Simulation summary

## CH2CHCH(a) → C2H2(a) + CH2(a), CoSi2(110), Co/Si termination
r2SCAN+rVV10//rev-vdW-DF2 results
remark: not checked against measurements
reaction energy (each species adsorbed separately): -0.13 eV

## surface step CHCHC* → CHC* + CH* on molybdenum/silicon-terminated tetragonal MoSi2(110)
RPBE//rev-vdW-DF2 results
remark: not checked against measurements
reaction energy (each species adsorbed separately): 0.25 eV

## surface reaction Ir(CF3C(O)CC(CF3)O)(CO)2* = Ir(CO)2* + CF3C(O)CC(CF3)O* at Ir(100)
rev-vdW-DF2 results
remark: this method puts whole depositions too far uphill
reaction energy (each species adsorbed separately): -0.46 eV

## reaction HfH(Cp)* → HfH* + (Cp)* on Hf/N-terminated HfN(100)
optB88-vdW//rev-vdW-DF2 results
remark: this method puts whole depositions too far uphill
reaction energy (each species adsorbed separately): 1.17 eV

## the reaction N2H4* → 2 NH2* on Ru(10-15) precovered with 1.8 PhEt per nm², 1.69 nm² cell, PhEt: ethylbenzene
r2SCAN+rVV10//rev-vdW-DF2 results
remark: not checked against measurements
reaction energy (each species adsorbed separately): -2.79 eV

## reaction cyclo[CCCH2CCHCHCHCH]* → CH2CCHCHCHCHCC* on Al/Cu-terminated θ-CuAl2(101)
r2SCAN+rVV10//rev-vdW-DF2 results
remark: not checked against measurements
reaction energy (each species adsorbed separately): 0.04 eV

## F-terminated α-quartz SiO2(0001) (9.7 F/nm²), etch step (*O)2SiF2 + HF(g) + NH3(g) → (*O)SiF3 + *OH + NH3(g) (HF breaking the Si-O back bond, with NH3 as the proton's relay), supercell cross-section 1.44 nm²
HSE06-D3(BJ)//r2SCAN+rVV10 results
remark: not checked against measurements
reaction energy (from the separated reactants to the separated products): 0.04 eV
reaction energy (from the separated reactants to the separated products, at the best site found): -0.28 eV
reaction energy (from the separated reactants to the adsorbed products, before desorption): -0.65 eV